formula	space group	case	method	remark	result
ScInAlN₃	P3m1	neutral Vac_Sc, calculated in a cell of 24 atoms	DFT-r2SCAN	doubtful	net spin magnetization integrated over the cell 2.953 μ_B
In6P3AsSb2	P3m1	neutral Sb vacancy (site 2 of 2), 36-atom cell	DFT-PBE	doubtful: the moment doesn't fit the electron count, so bands are partly filled on this k-mesh	net spin magnetization integrated over the cell 0.530 μ_B; maximum local spin moment 0.042 μ_B
2H-WS₂	-	Fe_W, 1 in every 8 substituted	r2SCAN+rVV10	-	net spin magnetization integrated over the cell 2.062 μ_B; maximum local spin moment 2.577 μ_B
Al₂O₃	R3m	neutral Vac_Al (5-fold site), calculated in a cell of 35 atoms	DFT-r2SCAN	-	net spin magnetization integrated over the cell 3 μ_B; maximum local spin moment 0.513 μ_B
Mg₂ZnO₃	C2/m	neutral Vac_Zn, calculated in a cell of 36 atoms	DFT-PBE	-	net spin magnetization integrated over the cell 2 μ_B; maximum local spin moment 0.150 μ_B
BN	Cmc2₁	neutral Bᵢ, biaxial ε_∥ = +1.6% on (112̄0), 32 atoms/cell	DFT (LDA)	doubtful: the moment doesn't fit the electron count, so bands are partly filled on this k-mesh	net spin magnetization integrated over the cell 0.750 μ_B; maximum local spin moment 0.287 μ_B
M'-YTaO₄	P2/c	Zr_Ta, 1 in every 4 substituted	DFT-PBE	doubtful	net spin magnetization integrated over the cell 0.000 μ_B; maximum local spin moment 0.000 μ_B
InGaSeTe	P3m1	As_Te (site 2 of 4), x_As = 25%	r2SCAN+D3(BJ)	doubtful	net spin magnetization integrated over the cell 0.144 μ_B; maximum local spin moment 0.035 μ_B